DFT (PBEsol) gives Pb3Zn3SeTe5 (space group #156) (at 1.5 GPa) (remark: doubtful: the gap is so narrow that the bands may be crossed or inverted) a computed minimum direct band gap of 0.496 eV. HSE06 hybrid DFT gives CdRh2O4 (space group #227) (on the lattice of ZnRh2O4) a computed minimum direct band gap of 2.947 eV. RS-DDH gives Na3TeO3F3 (space group #146) (at 6 GPa) a computed minimum direct band gap of 7.184 eV. TASK predicts that SrPbTeO6 (space group #149) has a computed minimum direct band gap of 3.068 eV. HSE06 hybrid DFT gives LaAs2 (space group #14) a computed minimum direct band gap of 1.190 eV. HSE06 hybrid DFT predicts that RbHgAlF6 (space group #149) has a computed minimum direct band gap of 5.284 eV. vdW-DF2 predicts that Li2GeF6 (space group P-31m) (on the lattice of Li2SnF6) has a computed minimum direct band gap of 4.962 eV. HSE06 hybrid DFT predicts that CsRbMg3SiAs4 (space group #3) (+3% shear strain between [010] and [100]) has a computed minimum direct band gap of 1.842 eV. HSE06 hybrid DFT gives RbKScF5 (space group #47) (on the lattice of RbKAlF5) a computed minimum direct band gap of 9.152 eV. HSEsol gives Al6NP2As3 (space group #156) a computed minimum direct band gap of 0.773 eV. DFT-LDA predicts that Sc3InN4 (space group #221) has a computed minimum direct band gap of 0.627 eV. HSE06 hybrid DFT gives KTlSeS (space group #46) (+2.25% uniaxial strain along [010]) a computed minimum direct band gap of 2.121 eV.